{"formula": "P42/nmc tetragonal HfO₂ containing 3.12% lanthanum and 3.12% phosphorus on the metal sites", "case": "zero stress, one Hf₃₀LaPO₆₄ special quasirandom structure (SQS)", "xc": "GGA-PBEsol", "remark": "not checked against measurements; the tetragonal cell is distorted, and is tetragonal only on average", "minimum pseudocubic lattice parameter [Å]": 5.068, "intermediate axis length of the pseudocubic unit cell [Å]": 5.074, "longest cell edge in the pseudocubic setting [Å]": 5.186}
{"formula": "H interstitial near the amorphous La₂O₃/amorphous HfO₂ interface", "case": "distance to interface 2 = 6.3 Å, in a-La₂O₃, CN(O) = 1 at q = +1, CN(La) = 4 at q = -1", "xc": "TASK", "remark": "one site in one model; shallow levels aren't counted; its depth differs with its charge", "thermodynamically stable charge state with E_F at the valence band maximum of amorphous La₂O₃ [e]": 1, "stable charge state with the Fermi level at the conduction band minimum of a-La₂O₃ [e]": -1}
{"formula": "additional bismuth atom in the amorphous Ni₅₀Zr₅₀ matrix", "case": "seeded in the largest open-volume sites and relaxed, site-averaged", "xc": "r²SCAN", "remark": "not checked against measurements; a learned potential made the glass", "solution energy with bulk bismuth as the reference state [eV]": 0.25, "E_sol at the saddle point of the easiest hop, referenced to bulk Bi [eV]": 1.47}
{"formula": "YAl₃N₄", "sg": "Cm, No. 8", "case": "Ce substitutional on Y, alloy with an ordered atomic arrangement", "xc": "DD-RSH-CAM", "remark": "not checked against measurements", "emission FWHM at 300 K for hole capture in charge state 0 [eV]": 0.64}
{"formula": "GaF3(01-12) with one added GaF3 unit", "case": "reaction Ga(C2H5)* + F* + Zn(C2H5)2(g) → Ga(C2H5)2* + ZnF(C2H5)(g) at the added Ga atom (originally bonded to 6 F), 2.01 nm² cell", "xc": "HSE06-D3(BJ)//r2SCAN+rVV10", "remark": "not checked against measurements", "reaction energy for uptake of the ligand [eV]": -0.21}
{"formula": "SiO₂ on InGaZnO₄ (both amorphous)", "case": "In atom (bonded to 5 O at 2.04 to 2.35 Å; 2.5 Å from the defect's centre; 4.5 Å into the amorphous InGaZnO4 from the interface) at C on O's site with added H (charge +5; 5.2 Å into the amorphous InGaZnO4 from the interface) in a stack", "xc": "PBEsol ΔSCF on HSE06 geometries", "remark": "atoms' shifts narrowly missed their lab check; one small model of the interface; includes a wider rearrangement of the stack; an unsure alignment; atoms move off their sites", "In 3d core-level shift (CLS) referenced to the same atom in the defect-free cell [eV]": 0.67, "initial-state component of the In 3d CLS vs. the same atom in the defect-free cell [eV]": 0.80, "final-state component of the In 3d CLS vs. the same atom in the defect-free cell [eV]": -0.13}
{"formula": "(101) surface of α-cristobalite SiO₂ with 4.9 Q³ silanols per nm²", "case": "reaction O-WF3(OH)2* + H2O → O-WF2(OH)3* + HF (co-reactant's ligand exchange; following O-H* + WF6 → O-WF5* + HF and then O-WF5* + H2O → O-WF4(OH)* + HF and then O-WF4(OH)* + H2O → O-WF3(OH)2* + HF; the grafted W is bonded to one O of the surface), slab area 1.63 nm² per cell", "xc": "transition-state theory on HSE06-D3(BJ)//r2SCAN+rVV10", "remark": "r2SCAN+rVV10 missed its lab check on barriers; a higher saddle may lie on the way", "log10(r/s⁻¹) per free site from the gas at 1 Torr and 100 °C": -4.2, "log10(r/s⁻¹) per free site from the gas at 1 Torr and 200 °C": -3.0, "log10(r/s⁻¹) per free site from the gas at 1 Torr and 300 °C": -2.2, "log10(r/s⁻¹) per free site from the gas at 1 Torr and 400 °C": -1.7, "log10 surface reaction rate constant (s⁻¹, from the adsorbed state, 100 °C)": -3.6, "log10 surface reaction rate constant (s⁻¹, from the adsorbed state, 200 °C)": -0.3}
{"formula": "anatase TiO₂ (I41/amd) with a 3.12% Sb fraction on the Ti sublattice (9.1×10²⁰ cm⁻³)", "case": "neutral dopants in a periodic supercell, undoped r2SCAN lattice parameters, without SOC", "xc": "r²SCAN", "remark": "not checked against measurements", "band velocity at the Fermi surface normalized to the undoped band's (corrected for the dopant array's band folding)": 0.96, "spectral weight of the unfolded band at the Fermi surface [%]": 94, "projection of the band onto Sb atoms at the Fermi surface [%]": 0.1, "percentage contribution of the replaced atom to the undoped band at the Fermi level [%]": 3.0}
{"formula": "hydroxylated anatase TiO₂(001) with 4.7×10¹⁴ cm⁻² terminal OH groups", "case": "reaction O-H* + Ti(C5Me5)(OMe)3 → O-Ti(C5Me5)(OMe)2* + MeOH (first ligand exchange), periodic surface cell, 1.28 nm²", "xc": "HSE06-D3(BJ)//r2SCAN+rVV10", "remark": "not checked against measurements", "adsorption energy before reaction, E(adsorbed) − E(separated) [eV]": -1.54, "reaction energy after desorption of the gaseous product, relative to the separated reactants [eV]": -0.71, "reaction energy from separated reactants to separated products, best site found [eV]": -1.20, "E(adsorbed products) − E(separated reactants), before desorption [eV]": -1.15, "product desorption energy [eV]": 0.44}
{"formula": "monolayer MoS2", "case": "etch step O3(g) → O (on 1 S) + O2 (near the surface, with no covalent bond to it) (O3 breaking its O-O bond), 1.40 nm² cell", "xc": "transition-state theory on HSE06-D3(BJ)//r2SCAN+rVV10", "remark": "not checked against measurements; a spin crossing wasn't calculated", "log10(rate/s⁻¹) per free site, from the gas at 1 Torr and 25 °C": -9.6, "log10(rate/s⁻¹) per free site, from the gas at 1 Torr and 250 °C": -4.2, "log10(rate/s⁻¹) per free site, from the gas at 1 Torr and 600 °C": -1.1}
{"formula": "sinoite (Si₂N₂O)", "case": "Sc substitutional on Si, charge 0, spin 1/2, about C1 symmetry, nucleus: Si with 1 O at 1.61 Å and 3 N at 1.71 to 1.75 Å, 1.75 Å from the atom with the most spin", "xc": "HSE", "integrated spin magnetization in the atom's Voronoi volume [electrons]": -0.003, "s-projected spin magnetization within the atom's PAW sphere [electrons]": -0.003, "p contribution to the site's PAW-sphere spin magnetisation [electrons]": -0.008, "d-projected spin magnetization within the atom's PAW sphere [electrons]": 0.002}
{"formula": "rhombohedral YOF", "sg": "R-3m", "case": "Fe on Y's site", "xc": "r²SCAN", "QTAIM charge of the Fe atom with the defect in the -3 charge state [e]": 0.44}
{"formula": "In substituting for P near the interface between Al₂O₃ and In-terminated InP(001)", "case": "4.7 Å into the InP from interface 2, the lower cation-terminated (001) face of InP against Al2O3, at a site bonded to 4 In", "xc": "r²SCAN", "remark": "one site in one model; shallow levels aren't counted; includes a wider rearrangement of the stack", "most stable defect charge state with the Fermi energy at the valence-band maximum of InP [e]": 4, "q(E_F = E_CBM), InP [e]": -1}
{"formula": "isolated Ag adatom on Ni(111) under 1.5% biaxial tensile strain", "xc": "r2SCAN+rVV10", "remark": "not checked against measurements", "lowest-barrier direction's hop activation energy [eV]": 0.063}
{"formula": "clean α-Al₂O₃(0001) surface", "case": "surface Al atom (bonded to 3 O, and to N of the adsorbate; 0.5 Å above the adsorbate-free surface's top heavy atom) beside the adsorbed product of the step SiH3* → SiH2* + H* (earlier: SiH3(NiPr2) dissociates at its bond to NiPr2), adsorbed at a surface density of 0.73 × 10¹⁴ per cm²", "xc": "r2SCAN on r2SCAN+rVV10 geometries", "remark": "the product may have lower forms", "initial-state Bader charge of Al (no core hole) [e]": 2.46, "final-state Bader charge of Al, including the core-hole charge [e]": 2.88}
{"formula": "Si_Al near the a-Al₂O₃/a-InGaZn₄O₇ interface", "case": "0.8 Å into the amorphous Al2O3 from interface 1, at a site bonded to 4 O, Fermi level at the VBM of amorphous InGaZn4O7, against Si and fcc Al", "xc": "r²SCAN", "remark": "one site in one model; not checked against measurements", "E_f (q = +1) [eV]": -0.88}
{"formula": "gas-phase dissociation CoCp(CO)(CNMe) → Co(CO)(CNMe) + Cp", "case": "CNMe: methyl isocyanide", "xc": "PBE0-D3(BJ)//ωB97X-D3(BJ)", "remark": "not checked against measurements", "bond dissociation energy (BDE) at 0 K [eV]": 3.17}
{"formula": "bare ZrN(100)", "case": "etch step *Zr + *NH2 + HCl(g) → *Zr-Cl + NH3(g) (HCl turning NH2 into NH3; once the site has reacted with 2 HCl), 1.36 nm² cell", "xc": "r2SCAN+rVV10", "remark": "not checked against measurements; other bonds change too", "overall reaction energy at the most favorable site found, separated reactants to separated products [eV]": -1.12}
{"formula": "4H-SiC", "sg": "P63mc", "case": "interstitial C next to interstitial F, in its lowest form at each charge", "xc": "DD-r2SCAN", "remark": "not checked against measurements", "trace of the relaxation volume tensor for q = -3, E_F at the VBM [Å^3]": 20.5, "relaxation volume (charge state -3, electron reservoir at the CBM) [Å^3]": 19.1, "gradient of formation energy against tensile biaxial strain, (001) plane, charge -3, p-type limit (E_F at VBM) [meV/%]": -496, "strain sensitivity of the defect formation energy under [100] uniaxial tensile stress, signed minimum over orientations (q = -3, Fermi level at VBM) [meV/%]": -283, "upper limit over orientations of the formation energy vs. tensile strain slope, uniaxial stress along [100], charge -3, Fermi energy at the valence band edge [meV/%]": -28}
{"formula": "Si–Si bond cleavage in the SiGe cluster model Si(OH)₃-Si(SiH₃)₂GeH₃ by F⁻ in aqueous solution", "case": "3 extra explicit H2O, [etchant] = 1 M, associative pathway", "xc": "PBE0-D3(BJ)/SMD//B3LYP-D4", "remark": "this method missed its lab check", "Gibbs free energy of the reactant complex relative to the separated reactants at 25 °C [kJ mol⁻¹]": 8.6, "G(TS1) − G(separated reactants) for Si–F formation at 25 °C [kJ mol⁻¹]": 43.9, "relative Gibbs energy of intermediate 1 (adduct, 25 °C, separated reactants = 0) [kJ mol⁻¹]": 28.3, "ΔG_TS2 (Si-Si breaking, T = 25 °C, relative to the free reactants) [kJ mol⁻¹]": 31.7, "second-intermediate free energy referenced to the free reactants (bond broken, entering group bonded to the centre, 25 °C) [kJ mol⁻¹]": -8.4, "Gibbs free energy of TS3 (H transfer) relative to the separated reactants at 25 °C [kJ mol⁻¹]": 6.3}
{"formula": "amorphous In-Ga-Zn oxide (In:Ga:Zn = 2:1:2)", "case": "Zn atom (bonded to 5 O; to 4 O without the defect; 3.79 Å from the defect) at an O vacancy (charge 0; the missing O was bonded to 1 Ga and 3 Zn; nearest metals Zn at 1.2 Å, Ga at 1.9 Å, Zn at 2.3 Å, Zn at 2.6 Å and Zn at 3.6 Å)", "xc": "r²SCAN", "remark": "such values missed their lab check; a learned potential made the glass", "⁶⁷Zn quadrupole coupling constant (C_Q) [MHz]": 20.6, "asymmetry η_Q of the quadrupole coupling tensor": 0.51}
{"formula": "the first intermediate in the aqueous cleavage of the Si-N bond of SiF3-NH2 (a cluster model of silicon nitride) by H3PO4", "case": "3 further explicit waters, etchant at 1 mol/L, associative path; at this point: adduct", "xc": "B3LYP-D4/C-PCM", "angle subtended at the central atom by the added group and the leaving group [°]": 89}
{"formula": "macedonite (PbTiO₃)", "case": "N substitutional on O, 2c site, 2-fold coordinated by titanium, average site–Ti distance 1.97 Å", "xc": "DD-RSH-CAM", "remark": "an unsure finite-size correction; this method missed its lab check", "(5+/2+) thermodynamic transition level above the valence band edge [eV]": 0.76, "(5+/2+) thermodynamic transition level below the conduction band edge [eV]": 3.10}
{"formula": "HfO₂:(Y,P) in the polar Pca2₁ phase, on 3.12% and 3.12% of cation sites respectively", "case": "zero stress, one Hf₃₀YPO₆₄ special quasirandom structure (SQS)", "xc": "DFT-LDA", "mean static dielectric constant at fixed strain": 21.4, "ε_a at fixed strain (static, long axis)": 19.0, "constant-strain static dielectric constant, b-axis component": 23.1, "ε_c at fixed strain (static, polar axis)": 22.2}